Computed values

Mg5ZnS2Te4 (P3m1) was studied in HSE, where its formation energy per atom equals -1.1 eV per atom.
Within GGA-PBEsol, PdB3 (P-6m2) is found to have a DOS within ~0.2 eV of E_F of 0.312 states/eV per atom, an avg. Fermi velocity v_F of 5.527 10⁵ m/s, a directionally averaged bare plasma frequency of 6.124 eV, an ab-plane unscreened plasma frequency of 4.726 eV, a free-carrier plasma energy in the c direction of 8.236 eV and a (ρλ)_avg over directions of 8.743 10⁻¹⁶ Ω m².
Within HSE, TiRh2Ge2 (I4/mmm) is found to have an incompressibility of 176 GPa.
Within r²SCAN+rVV10, Nb2PtNi (I4/mmm) is found to have a DOS within ~0.2 eV of E_F of 0.698 states/eV per atom, an avg. Fermi velocity v_F of 5.177 10⁵ m/s, a directionally averaged bare plasma frequency of 6.448 eV, an ab-plane unscreened plasma frequency of 6.574 eV, a free-carrier plasma energy in the c direction of 6.189 eV and a (ρλ)_avg over directions of 7.625 10⁻¹⁶ Ω m².